Formula	Case	Functional	Remark	⁶⁹Ga isotropic hyperfine coupling [MHz]	Dipolar hyperfine coupling T(⁶⁹Ga) (A∥ = A_iso + 2T) [MHz]
wurtzite GaN	vacancy–Sc defect pair (V(Ga)–Sc(Ga)), charge -1, spin 1, about Cs symmetry, nucleus: Ga with 4 N at 1.85 to 1.98 Å, 3.31 Å from the atom with the most spin, mean of 2 alike	HSE	the isotropic part lacks core polarization	-5.65	-0.22
monoclinic Ga2O3	Ga-site Os, charge +2, spin 3/2, on the Ga site with 6 O at a mean 2.00 Å, about Cs symmetry, nucleus: Ga with 6 O at 1.90 to 2.19 Å, 3.14 Å from the atom with the most spin, mean of 2 alike	r²SCAN on HSE06 geometries	the isotropic part lacks core polarization; in a test radical the isotropic part was over 25% off the all-electron value	35.0	1.68